Computed values

Al₂Nb₃Ti₃C₄ (P-3m1, No. 164), biaxially strained by +3% in the (10-10) plane, cell otherwise fixed | SevenNet-l3i5 (machine-learned potential) | strain energy per atom: 29.02 meV/atom | average in-plane normal stress (+ tensile, − compressive): 11.01 GPa
rhombohedral AlBiO₃, -1% biaxial strain parallel to (0001) | DFT-r2SCAN | strain energy per atom: 3.242 meV/atom | average in-plane normal stress (+ tensile, − compressive): -4.429 GPa
GaMg₂AgSe₄ (Pmn2₁, No. 31), +2.4% biaxial strain parallel to (010) | r2SCAN+D4 | strain energy per atom: 7.209 meV/atom | average in-plane normal stress (+ tensile, − compressive): 1.900 GPa
hexagonal Laves phase Fe₂Ti, [11-20] axis strained uniaxially by +3% | DFT-PBEsol (remark: doubtful) | strain energy per atom: 7.100 meV/atom
Pb₃Ga (P6₃/mmc, No. 194), +1% biaxial strain parallel to (0001) | DFT-PBE (remark: doubtful) | strain energy per atom: 1.395 meV/atom
MgCdS₂ (R3m, No. 160), biaxially strained by +1.5% in the (0001) plane, cell otherwise fixed | AM05 | strain energy per atom: 4.285 meV/atom | average in-plane normal stress (+ tensile, − compressive): 1.817 GPa
NiPtSi₂ (Pmc2₁, No. 26), biaxially strained by +2.4% in the (010) plane, cell otherwise fixed | DFT-PBE | strain energy per atom: 17.79 meV/atom | average in-plane normal stress (+ tensile, − compressive): 8.143 GPa
SnInAgCu (P3m1, No. 156), +2% biaxial strain parallel to (10-10) | MACE-MPA-0 (machine-learned potential) | strain energy per atom: 3.577 meV/atom | average in-plane normal stress (+ tensile, − compressive): 1.252 GPa
AlGaN₂ (P3m1, No. 156), +2% biaxial strain parallel to (0001) | PET-MAD-S 1.6 (machine-learned potential) | strain energy per atom: 11.47 meV/atom | average in-plane normal stress (+ tensile, − compressive): 8.173 GPa
ZnNi₄ (R-3m, No. 166), [0001] axis strained uniaxially by -0.8% | MACE-MPA-0 (machine-learned potential) | strain energy per atom: 0.653 meV/atom | uniaxial stress σ (positive in tension): -2.296 GPa
Co₂CaSrO₄ (I4/mmm, No. 139), +1.5% biaxial strain parallel to (110) | rigid-ion Morse (force field) (remark: doubtful: it relaxed to a cell whose proportions differ from the given one's by over 8%) | strain energy per atom: 2.785 meV/atom | average in-plane normal stress (+ tensile, − compressive): 2.185 GPa
Al8P7As (R3m), +1.5% biaxial strain in the (0001) plane, other dimensions held | PET-OMAD-S (machine-learned potential) | strain energy per atom: 5.662 meV/atom | average in-plane normal stress (+ tensile, − compressive): 2.818 GPa
Au₃Fe₃O₈ (R32, No. 155), -1% biaxial strain parallel to (0001) | CHGNet 0.3.0 (machine-learned potential) | strain energy per atom: 0.637 meV/atom | average in-plane normal stress (+ tensile, − compressive): -0.766 GPa
K2BiSbO6 (R3), -4.5% biaxial strain in the (10-10) plane | DFT-PBE | strain energy per atom: 23.18 meV/atom | average in-plane normal stress (+ tensile, − compressive): -4.856 GPa
Ag₅FCl₄ (I4/mmm, No. 139), +2% biaxial strain parallel to (100) | GFN1-xTB (tight binding) | strain energy per atom: 3.685 meV/atom | average in-plane normal stress (+ tensile, − compressive): 1.322 GPa
zinc-blende CdTe (F-43m), -1.6% uniaxial strain along [001] | PW91 | strain energy per atom: 0.616 meV/atom | uniaxial stress σ (positive in tension): -0.322 GPa